First-principles data

When F on C's site next to Ge on Si's site in 4H-SiC (P63mc) (4H polytype, charge 0, spin 1/2, on the hexagonal site of Si and the quasi-cubic site of C, about C1 symmetry, nucleus: C with 4 Si at 1.87 to 1.90 Å, 4.41 Å from the atom with the most spin) is calculated with hybrid DFT (HSE06), the smallest-magnitude principal value of the ¹³C hyperfine tensor is 28.7 MHz, the intermediate-magnitude principal value of the ¹³C hyperfine tensor is 28.8 MHz, the principal ¹³C hyperfine coupling constant of largest magnitude is 33.5 MHz and the core-polarization correction to the ¹³C Fermi-contact hyperfine coupling is -0.92 MHz.